PBEsol predicts that the (11-20) surface of trigonal In3GaAs4 (P3m1, #156) (d_slab = 8.4 Å) has a specific surface energy of 0.5 J m⁻².
r2SCAN gives the (001) surface of tetragonal MgAgBi (P4/nmm, #129) (d_slab = 20.6 Å) a specific surface energy of 0.3 J m⁻².
r2SCAN+rVV10 gives the (100) surface of BeAg2SnSe4 (I-4) (5.9 Å film) (remark: doubtful: it includes the strain energy of another functional's geometry) a specific surface energy of 0.7 J m⁻².
mBEEF gives the (100) surface of triclinic TaW (P-1, #2) (d_slab = 10.5 Å) (remark: doubtful: it includes the strain energy of another functional's geometry) a specific surface energy of 3.2 J m⁻².
SevenNet-l3i5 (machine-learned potential) predicts that the (10-10) surface of CoNi2Zn (R-3m) (3.6 Å film) has a specific surface energy of 1.6 J m⁻².
MACE-MPA-0 (machine-learned potential) predicts that the (010) surface of monoclinic CaYO4 (Cm, #8) (d_slab = 7.5 Å) has a specific surface energy of 0.8 J m⁻².
PET-MAD-S 1.6 (machine-learned potential) gives the (110) surface of NbRh4Al5 (P4/mmm) (6.3 Å film) a specific surface energy of 2.1 J m⁻².
PET-MAD-S 1.6 (machine-learned potential) predicts that the (11-20) surface of CuPt-ordered In2PAs (R3m, #160) (d_slab = 6.3 Å) has a specific surface energy of 0.7 J m⁻².
r2SCAN predicts that the (101) surface of tetragonal Zn2In3 (P4/mbm, #127) (d_slab = 12.6 Å) has a specific surface energy of 0.5 J m⁻².
r2SCAN predicts that the (11-20) surface of trigonal RbSnInCl6 (P312, #149) (d_slab = 10.6 Å) has a specific surface energy of 0.1 J m⁻².
HSE06 gives the (100) surface of tetragonal In4GaAs5 (I-4, #82) (d_slab = 9.5 Å) (remark: doubtful: it includes the strain energy of another functional's geometry) a specific surface energy of 0.8 J m⁻².
PBEsol gives the (11-20) surface of rhombohedral TiVC (R3m, #160) (d_slab = 4.5 Å) a specific surface energy of 3.3 J m⁻².
MACE-MPA-0 (machine-learned potential) predicts that the (010) surface of monoclinic Ca2Pd2Bi (C2/c, #15) (d_slab = 5.6 Å) has a specific surface energy of 0.6 J m⁻².
PBEsol predicts that the (110) surface of tetragonal Y4RuPt3 (P4/mmm, #123) (d_slab = 9.7 Å) has a specific surface energy of 1.3 J m⁻².
PBEsol predicts that the (110) surface of monoclinic Ba3Zn4Ge2 (C2/m, #12) (d_slab = 12.4 Å) has a specific surface energy of 0.8 J m⁻².
PET-OMat-S (machine-learned potential) gives the (110) surface of TiPd3Zn2 (P4/mmm) (8.1 Å film) a specific surface energy of 1.4 J m⁻².
WC gives the (11-20) surface of AlSiCN (P3m1) (10.8 Å film) (remark: doubtful: it includes the strain energy of another functional's geometry) a specific surface energy of 2.6 J m⁻².
MACE-MPA-0 (machine-learned potential) gives the (110) surface of tetragonal NbMoCr2C2 (P4mm, #99) (d_slab = 6.5 Å) a specific surface energy of 2.1 J m⁻².
HSE12s gives the (10-11) surface of Ag4In (R-3m) (7.7 Å film) (remark: doubtful: it includes the strain energy of another functional's geometry) a specific surface energy of 0.6 J m⁻².
MACE-MPA-0 (machine-learned potential) gives the (100) surface of monoclinic IrRh2Co4 (C2/m, #12) (d_slab = 12.7 Å) a specific surface energy of 2.3 J m⁻².
N12 gives the (11-20) surface of trigonal HgZn3Se4 (P3m1, #156) (d_slab = 8.1 Å) (remark: doubtful: it includes the strain energy of another functional's geometry) a specific surface energy of 0.1 J m⁻².
rMS-RPBEl gives the (110) surface of monoclinic Sr2Nb2O7 (strontium pyroniobate) (C2/m, #12) (d_slab = 16.9 Å) (remark: doubtful: it includes the strain energy of another functional's geometry) a specific surface energy of 0.3 J m⁻².
HSEsol predicts that the (110) surface of Ag3Al7 (C2/m) (8.7 Å film) (remark: doubtful: it includes the strain energy of another functional's geometry) has a specific surface energy of 1.0 J m⁻².
LDA predicts that the (110) surface of tetragonal MoNi2Cu (P4/mmm, #123) (d_slab = 7.3 Å) (remark: doubtful: it includes the strain energy of another functional's geometry) has a specific surface energy of 2.8 J m⁻².